compound, space group, system, method, remark, average electron effective mass [m0]
Na2AgTlF6, R3, -3% biaxial strain in the (11-20) plane, LDA, -, 0.57
ordered Sr0.5Ca0.5O, "R-3m, #166", -, HSE06, -, 0.52
CTe2, "P42/mnm, #136", -, rVV10, -, 0.52
As2S2Te, "R3m, #160", -, optPBE-vdW, -, 0.18
cubic ZrPbO3, "Pm-3m, #221", -, r2SCAN+rVV10, -, 0.28
AgSbS16F6, "C2/c, #15", P = 1 GPa, r2SCAN+D3(BJ)-ATM, doubtful, 1.82
ordered Ga0.4In0.6N, "C2/m, #12", -, r²SCAN, -, 0.23
Zn2Sb2O7, C2/m, "+2.4% uniaxial strain along [001], other dimensions held", HSE06, -, 0.30
SrCuSF, P4/nmm, -, BLYP+D3(BJ), -, 0.33
orthorhombic MgSiN2, "Pna21, #33", +0.8% strain applied along the [001] axis, TASK, -, 0.38
Li2GeF6, "R3, #146", -, PBEsol+D3, -, 0.91
LuCs3F6, "Fm-3m, #225", -, r²SCAN, -, 0.47